At the r2SCAN meta-GGA level, Mn2FeNi in I-4m2 shows a Mn 3d PDOS at EF (states/eV/Mn atom) of 0.42, a Fe 3d PDOS at EF (states/eV/Fe atom) of 0.58 and a Ni 3d PDOS at EF (states/eV/Ni atom) of 0.46.
At the r2SCAN meta-GGA level, BaBiF6 in #166 shows an avg. Bader charge (Ba) of 1.78 e, an avg. Bader charge (Bi) of 2.54 e and an avg. Bader charge (F) of -0.72 e.